Calculated properties

orthorhombic SnSe [Cmc2_1, No. 36] by vdW-DF-cx → calculated density 6.29 g/cm³, E_compound − E_competing phases 5 meV/atom; vs experimental value: SnSe (orthorhombic, Pnma): density 6.179 g/cm³ (300 K)
ScBe2C2 [P-3m1] by r2SCAN meta-GGA → calculated density 3.16 g/cm³, DOS at the Fermi level 0.319 per eV per atom
trigonal K2Sc2SnS6 [P-31m, No. 162] by DFT (PBE) → calculated density 2.81 g/cm³, cohesive energy (E_coh) 4.25 eV atom⁻¹
cubic Nb2Co8Ni13B6 [Fm-3m, No. 225] by DFT (PBEsol) → calculated density 8.83 g/cm³, DOS at the Fermi level 0.77 per eV per atom